First-principles data

| Compound | Symmetry | Method | Result |
|---|---|---|---|
| Mg4SSe2Te | #25 | HSE06 | theoretical density 3.183 g/cm³; average nearest-neighbor distance ⟨dNN⟩ 2.571 Å; a-axis lattice constant 4.260 Å; unit-cell parameter b 4.262 Å; c-axis length 11.92 Å; average of the 4 shortest interatomic distances from the Mg site 2.603 Å |
| Be3SO2 | Cmc21 | r2SCAN | cell volume per atom 9 A^3/atom |
| Y3RhZn2 | P4/mmm | PET-OMat-S (machine-learned potential) | elastic tensor component C44 28.41 GPa; ν_VRH 0.336; vL (polycrystal) 4.074 km/s; transverse sound velocity vt of the polycrystalline aggregate 2.026 km/s; elastic Debye temperature θD 241.8 K |
| LaPdAuZn | R3m | SevenNet-l3i5 (machine-learned potential) | lowest zone-centre optic mode frequency (negative when imaginary) 60.84 cm⁻¹ |